DFT results

otherwise clean (110)-oriented GaAs surface, reaction AsH3(g) + CH3* → AsH2* + CH4(g) (exchange with a surface group; the molecule's H atom bonds to the surface group's C atom, and the rest of the molecule stays on the surface) at a surface Ga atom, next to an H-covered As atom, in-plane cell area 1.35 nm² / transition-state theory on RPBE//r2SCAN+rVV10 (remark: not checked against measurements) / log10 r (r in s⁻¹ per free site), from the gas phase at 1 Torr and 400 °C -6.7 / log10 r (r in s⁻¹ per free site), from the gas phase at 1 Torr and 550 °C -5.1 / log10 r (r in s⁻¹ per free site), from the gas phase at 1 Torr and 700 °C -4.0
α-cristobalite SiO2(101) with 4.9 single silanols per nm², reaction O-SiH3* + H2Se → O-SiH2(SeH)* + H2 (co-reactant's ligand exchange; following O-H* + SiH3(NiPr2) → O-SiH3* + HNiPr2; the grafted Si is bonded to one O of the surface), 1.63 nm² cell / transition-state theory on HSE06-D3(BJ)//r2SCAN+rVV10 with a ωB97M-V cluster correction (remark: r2SCAN+rVV10 missed its lab check on barriers) / log10 of the barrier-crossing rate in s⁻¹ per vacant site from the gas phase at 100 °C and 1 Torr -19.1 / log10 of the barrier-crossing rate in s⁻¹ per vacant site from the gas phase at 200 °C and 1 Torr -14.8 / log10 of the barrier-crossing rate in s⁻¹ per vacant site from the gas phase at 300 °C and 1 Torr -12.0 / log10 of the barrier-crossing rate in s⁻¹ per vacant site from the gas phase at 400 °C and 1 Torr -10.0 / base-10 logarithm of the forward reaction rate constant (s⁻¹) from the adsorbed complex at 100 °C -14.9 / base-10 logarithm of the forward reaction rate constant (s⁻¹) from the adsorbed complex at 200 °C -9.5
Ge(111), with one H on each top Ge atom, etch step (*Ge)GeH2(OH) + H2O(g) → *GeH + GeH2(OH)2(g) (H2O breaking the last Ge-Ge back bond), 1.25 nm² cell / transition-state theory on HSE06-D3(BJ)//r2SCAN+rVV10 (remark: r2SCAN+rVV10 missed its lab check on barriers) / log₁₀ of the barrier-crossing rate (s⁻¹ per free site) from the gas phase at 25 °C and 1 Torr -20.5 / log₁₀ of the barrier-crossing rate (s⁻¹ per free site) from the gas phase at 250 °C and 1 Torr -10.8 / log₁₀ of the barrier-crossing rate (s⁻¹ per free site) from the gas phase at 600 °C and 1 Torr -5.5 / log10 k (k in s⁻¹, reaction from the adsorbed state, 25 °C) -15.4 / log10 k (k in s⁻¹, reaction from the adsorbed state, 250 °C) -4.0 / log10 k (k in s⁻¹, reaction from the adsorbed state, 600 °C) 2.1
(10-10) face of beta-Si3N4 carrying 4.5 NH2 and 4.5 NH groups per square nanometer, etch step (*N)2SiF2 + HF(g) → (*N)SiF3 + *NH (HF breaking the Si-N back bond, with a neighbouring group of the surface as the proton's relay; once the site has reacted with 1 HF), 1.32 nm² supercell / transition-state theory on r2SCAN+rVV10 (remark: this method missed its lab check on barriers) / log₁₀ of the barrier-crossing rate (s⁻¹ per free site) from the gas phase at 250 °C and 1 Torr -2.6 / log₁₀ of the barrier-crossing rate (s⁻¹ per free site) from the gas phase at 600 °C and 1 Torr -0.4 / log10 k (k in s⁻¹, reaction from the adsorbed state, 25 °C) -12.0 / log10 k (k in s⁻¹, reaction from the adsorbed state, 250 °C) -1.5 / log10 k (k in s⁻¹, reaction from the adsorbed state, 600 °C) 4.2
H-covered Si(111), reaction SnCl2(g) + H* → SnHCl2* (insertion in a surface bond) at a surface Si atom, 1.15 nm² cell / transition-state theory on r2SCAN+rVV10 (remark: not checked against measurements) / log10 of the barrier-crossing rate in s⁻¹ per vacant site from the gas phase at 400 °C and 1 Torr -6.3 / log10 of the barrier-crossing rate in s⁻¹ per vacant site from the gas phase at 600 °C and 1 Torr -4.5 / log10 of the barrier-crossing rate in s⁻¹ per vacant site from the gas phase at 800 °C and 1 Torr -3.3 / log10 of the barrier-crossing rate in s⁻¹ per vacant site from the gas phase at 1000 °C and 1 Torr -2.5 / base-10 logarithm of the forward reaction rate constant (s⁻¹) from the adsorbed complex at 400 °C 1.7 / base-10 logarithm of the forward reaction rate constant (s⁻¹) from the adsorbed complex at 600 °C 4.1